Calculated properties

With BLYP, we obtain for the (11-20) facet of ZrTiAs2 (space group R3m, no. 160) (thickness t = 7.3 Å) a calculated band gap of 0.0 eV. With HSE06, we obtain for the (101) facet of MgGa2Te4 (space group I-42m, no. 121) (thickness t = 16.1 Å) a calculated band gap of 1.7 eV. With HSE06+D3(BJ), we obtain for a free-standing 2D crystal of TaMnTe2 (space group P2_1/c, no. 14) (1 ML) (remark: doubtful) a workfunction of 4.3 eV. With PBEsol, we obtain for the (100) facet of RhSn4 (space group P4/nbm, no. 125) (thickness t = 12.6 Å) a DOS within ~0.2 eV of EF of 0.535 states/eV per atom. With PBEsol, we obtain for a neutral K vacancy (V(K)) in KCuTe (space group P-6m2, no. 187) (24-atom supercell, elemental reference states) (remark: doubtful) a ΔEf of 1.8 eV. Calculations on TaVGe (space group P4/nmm, no. 129) with r2SCAN yield a V/N of 15 Å^3/atom. With r²SCAN+rVV10, we obtain for a Cu dopant on a Ni site (Cu(Ni)) in SrNi2F6 (space group P-31m, no. 162) (substituted fraction x = 1/6) a calculated largest Eg near the Fermi energy of 2.034 eV and a calculated occupied-unoccupied gap of 1.177 eV. Calculations on the (100) facet of InGa2As2Sb (space group I-4m2, no. 119) (thickness t = 8.4 Å) with HSE12 (remark: doubtful: it includes the strain energy of another functional's geometry) yield a surface energy of 0.6 J m-2. With r2SCAN, we obtain for a neutral N vacancy (Vac(N)) (site 1 of 5) in TaNb3VN5 (space group Amm2, no. 38) (periodic cell with 50 atoms) an average outward relaxation of the first-neighbor shell around the defect of 0.047 Å and a max. displacement of host atoms of 0.080 Å. Calculations on the (100) facet of MgNiIn (space group Pnma, no. 62) (thickness t = 4.3 Å) with PBEsol yield a workfunction of 3.6 eV. Calculations on the (001) facet of Cs4RuO4 (space group I4/m, no. 87) (thickness t = 5.9 Å) with r2SCAN (remark: not the ground state) yield a surface energy of 0.2 J m-2. With r²SCAN+D4, we obtain for the (100) facet of Ba4SbBiO (space group I4mm, no. 107) (thickness t = 7.8 Å) a workfunction of 2.7 eV. Calculations on the (11-20) facet of MgY2CoO6 (space group R-3, no. 148) (thickness t = 5.4 Å) with PBEsol yield a workfunction of 5.6 eV. Calculations on a Cd dopant on an In site (Cd(In)) in InBiTe2 (space group R3m, no. 160) (substituted fraction x = 1/7) with revTPSS yield a calculated occupied-unoccupied gap of 0.000 eV. With r2SCAN, we obtain for a Cd dopant on an Au site (Cd(Au)) in La2Ni4AuSb3 (space group P-4m2, no. 115) (substituted fraction x = 1/4) a lattice parameter along the a axis of 4.451 Å, a c-axis lattice parameter of 9.999 Å, an avg. dopant–NN distance (4 neighbors) of 2.563 Å and a volumetric strain based on volume per atom of 0.299 %. With r2SCAN, we obtain for Ti8Cd3Cu (space group C2/m, no. 12) a DOS within ~0.4 eV of EF of 0.763 states/eV per atom. Calculations on Pb substituting for Mg (site 5 of 7) in Mg14ZrAl (space group Amm2) (1 in 28) with AM05 yield a DOS within ~0.4 eV of EF of 0.476 states/eV per atom. Calculations on a C dopant on a N site (C(N)) (site 2 of 8) in In5Ga2AlN8 (space group P3m1, no. 156) (substituted fraction x = 1/24) with r2SCAN (remark: doubtful) yield a total spin moment per cell of 0.120 μB and a highest spin magnetic moment among all atomic sites of 0.052 μB. Calculations on a neutral Rh antisite on the Mg site (Rh(Mg)) in MgLaRh4 (space group F-43m, no. 216) (periodic cell with 24 atoms) with r2SCAN yield an average outward relaxation of the first-neighbor shell around the defect of -0.015 Å and a max. displacement of host atoms of 0.268 Å. With HSE06, we obtain for rock-salt SrS (space group Fm-3m, no. 225) a calculated minimum direct energy gap of 3.984 eV. Experiment gives SrS (Fm-3m) a smallest direct gap of 4.83 eV (NaCl type, single crystal, 2 K, direct gap at X point). With SOGGA, we obtain for the (10-10) facet of La3CoGa3Ge2 (space group P-62m, no. 189) (thickness t = 18.6 Å) a DOS within ~0.2 eV of EF of 0.528 states/eV per atom, a spin polarization around the Fermi energy of 2.93 % and a highest spin magnetic moment among all atomic sites of 0.173 μB. With PBEsol, we obtain for the (100) facet of La3Ni2N3P2 (space group I4/mmm, no. 139) (thickness t = 3.8 Å) a DOS within ~0.2 eV of EF of 0.487 states/eV per atom. With r2SCAN, we obtain for a neutral Ra self-interstitial (Ra(i)) in RaSrBr4 (space group R-3m, no. 166) (periodic cell with 24 atoms) a max. displacement of host atoms of 0.138 Å. Calculations on a neutral S vacancy (3-fold site) in Ba2LaCu5S6 (space group C2/m) (42-atom cell, from the pure elements) with HSE06 (remark: doubtful: it includes the strain energy of another functional's geometry) yield a ΔEf of 3.3 eV.